Simulation summary

PBEsol predicts that MoN4TaW2 (P-6m2, no. 187) (remark: without LO-TO splitting) has a highest zone-center phonon of 621 cm⁻¹. PBEsol predicts that Cd4S4TeZn (I-4m2, no. 119) (remark: without LO-TO splitting) has a highest zone-center phonon of 285 cm⁻¹. PET-MAD-S 1.6 (machine-learned potential) gives ordered SnAs0.8P0.2 (I4/mmm, no. 139) (remark: without LO-TO splitting) a highest zone-center phonon of 217 cm⁻¹. MACE-MPA-0 (machine-learned potential) predicts that PtAgCu2 (I4/mmm) (remark: without LO-TO splitting) has a highest zone-center phonon of 202 cm⁻¹. PBEsol gives CuIr2Zn (P4mm, no. 99) (remark: without LO-TO splitting) a highest zone-center phonon of 229 cm⁻¹. MACE-MPA-0+D3(BJ) (machine-learned potential) gives Cl6CsLiSn (P312, no. 149) (remark: without LO-TO splitting) a highest zone-center phonon of 317 cm⁻¹. PBEsol gives Co3Ga4 (R-3m, no. 166) (remark: without LO-TO splitting) a highest zone-center phonon of 269 cm⁻¹. EAM (force field) gives MgPd2Pt5 (I4/mmm, no. 139) (remark: without LO-TO splitting) a highest zone-center phonon of 384 cm⁻¹. PBEsol gives CoFe3MnNi (P4mm, no. 99) (remark: doubtful; without LO-TO splitting) a highest zone-center phonon of 296 cm⁻¹. r2SCAN predicts that Cs2Rh2NiS4 (Fmmm) (remark: doubtful; without LO-TO splitting) has a highest zone-center phonon of 384 cm⁻¹. MACE-MPA-0 (machine-learned potential) gives AgInSn (R3m, no. 160) (remark: without LO-TO splitting) a highest zone-center phonon of 110 cm⁻¹. PBEsol predicts that AgAs3Ge2 (Cc, no. 9) (remark: without LO-TO splitting) has a highest zone-center phonon of 269 cm⁻¹. PBEsol gives MgSe2Zr (P6_3/mmc, no. 194) (remark: without LO-TO splitting) a highest zone-center phonon of 338 cm⁻¹. SevenNet-l3i5 (machine-learned potential) gives AlPtSc (Pnma, no. 62) (remark: without LO-TO splitting) a highest zone-center phonon of 289 cm⁻¹. PET-OMAD-S (machine-learned potential) predicts that MgIrAgIn (F-43m) (remark: without LO-TO splitting) has a highest zone-center phonon of 259 cm⁻¹. PBEsol gives Au2Sn3 (P6_3/mmc, no. 194) (remark: without LO-TO splitting) a highest zone-center phonon of 138 cm⁻¹. PBEsol predicts that Zr2TiNbN4 (P-6m2) (remark: without LO-TO splitting) has a highest zone-center phonon of 668 cm⁻¹. PBEsol gives O4TiV (Pmc2_1, no. 26) (remark: without LO-TO splitting) a highest zone-center phonon of 906 cm⁻¹. PBEsol predicts that AgCoHf4 (P4/mmm, no. 123) (remark: without LO-TO splitting) has a highest zone-center phonon of 178 cm⁻¹. SevenNet-0 (machine-learned potential) predicts that ordered Mg0.5Zn0.5Se (Pmn2_1, no. 31) (remark: without LO-TO splitting) has a highest zone-center phonon of 272 cm⁻¹. SevenNet-0 (machine-learned potential) gives Al3Hf2Ru (P6_3/mmc, no. 194) (remark: without LO-TO splitting) a highest zone-center phonon of 466 cm⁻¹. SevenNet-0 (machine-learned potential) gives F6KLiRh (P312, no. 149) (remark: without LO-TO splitting) a highest zone-center phonon of 557 cm⁻¹. PBEsol predicts that Hf2Ni4ZnIn (P-3m1) (remark: without LO-TO splitting) has a highest zone-center phonon of 259 cm⁻¹. PBEsol predicts that BaCuO2 (P3121) (remark: without LO-TO splitting) has a highest zone-center phonon of 582 cm⁻¹. PBEsol predicts that Al2Co3Ti (Cmmm, no. 65) (remark: without LO-TO splitting) has a highest zone-center phonon of 403 cm⁻¹. MACE-MPA-0 (machine-learned potential) predicts that CoCu4Pt2 (Immm, no. 71) (remark: without LO-TO splitting) has a highest zone-center phonon of 216 cm⁻¹. PBEsol predicts that NiRu4 (Immm, no. 71) (remark: without LO-TO splitting) has a highest zone-center phonon of 253 cm⁻¹. PET-OMAD-S (machine-learned potential) predicts that YSc4 (I4/m) (remark: without LO-TO splitting) has a highest zone-center phonon of 180 cm⁻¹. MACE-MPA-0 (machine-learned potential) gives Ag4SnSe5 (I4/m) (remark: without LO-TO splitting) a highest zone-center phonon of 140 cm⁻¹. EAM (force field) gives Ag3Au2 (R-3m, no. 166) (remark: without LO-TO splitting) a highest zone-center phonon of 156 cm⁻¹. SevenNet-l3i5 (machine-learned potential) gives Sn2TaTi3 (P-3m1, no. 164) (remark: without LO-TO splitting) a highest zone-center phonon of 263 cm⁻¹. PBEsol gives Mg13Mn (C2/m, no. 12) (remark: not the ground state; without LO-TO splitting) a highest zone-center phonon of 285 cm⁻¹.